At the DFT (r2SCAN) level, a Ta₂Ru₄SnGe(114) slab (space group I4₁/amd) shows a surface energy of 1.95 J/m2. According to DFT (r2SCAN), TaMo₂Ga₂B₄ (space group Immm) has a magnetic moment of 0.00 μB/atom. At the r2SCAN+rVV10 level, K₂ZnSiSe₄ (space group I-42m) shows a volume of 25.2 Å³/atom. According to r2SCAN+rVV10, GeNb₂Te₄ (space group P2₁/c) has a density of 6.90 g/cm³, an energy above competing phases of -27 meV/atom and a cohesive energy of 4.50 eV/atom. According to DFT (r2SCAN), CsCr₆Te₈ (space group P-3) has a theoretical band gap of 0.00 eV. According to DFT (r2SCAN), MnCo2Si3 (space group Cmmm) has a bulk modulus of 243 GPa. According to DFT (r2SCAN), Rb2Y3BO4N2 (space group P63/mmc) has a shear modulus of 43 GPa and a Young's modulus of 112 GPa. At the r2SCAN+rVV10 level, Rb₂Co₃Ni₆In₆Sn₅ (space group R-3m) shows a shear modulus of 32 GPa and a Young's modulus of 79 GPa.